Calculated properties

crystal, space group, system, method, remark, result
Zr6CoSe2, P31m, -, PBEsol, -, electronic DOS in a window of about ±0.4 eV centered on the Fermi energy 0.741 states/eV per atom
TiIr2Ga, #139, -, r2SCAN, -, elastic stiffness coefficient c33 380.6 GPa; elastic stiffness coefficient c44 119.7 GPa; Poisson's ratio (Hill) 0.299; polycrystalline P-wave velocity 5.297 km s⁻¹; polycrystalline transverse sound velocity 2.836 km s⁻¹; Debye temperature from elastic constants 388.5 K
(110) TiVRuSn surface, #216, 4.4 Å thick film, r2SCAN, -, average nearest-neighbour interatomic distance 2.489 Å; film thickness (nucleus to nucleus) 2.808 Å; minimum interatomic distance 2.326 Å
TaVAl6, P4/mmm, -, HSE06, -, electronic DOS in a window of about ±0.4 eV centered on the Fermi energy 0.121 states/eV per atom
Ba2PdSn3, Fmmm, -, MS-B86bl, -, electronic DOS in a window of about ±0.4 eV centered on the Fermi energy 0.541 states/eV per atom
(10-10) UCoSn surface, #189, 12.0 Å thick film, PBEsol, -, work function 3.3 eV
AgZn2AlTe4, #121, "Hg dopant on an Ag site (Hg_{Ag}), 1 out of 4", SOGGA, -, calculated largest gap near E_F 0.818 eV; calculated energy gap between occupied and unoccupied states 0.000 eV
BaZrP2, #166, -, PET-OMAD-S (machine-learned potential), -, lowest Γ-point phonon frequency excluding acoustic modes (imaginary reported as negative) 96.11 cm-1
Sr6Au9Ag3Al10Cd2, P2, far pair, r2SCAN+SOC, doubtful: it includes the strain energy of another functional's geometry, pair interaction energy (negative = attractive) 0.087 eV
(001) B1 ThC surface, -, 13.2 Å thick film, PET-OMat-S (machine-learned potential), -, surface energy γ 0.8 J/m²
(10-10) V2W surface, #194, 4.2 Å thick film, HSE06, -, work function 4.4 eV
TaPtS2Se2, P3m1, "Nb substituting for Ta, 1 in 4", r2SCAN, doubtful: it includes the strain energy of another functional's geometry, energy of substitution -0.1 eV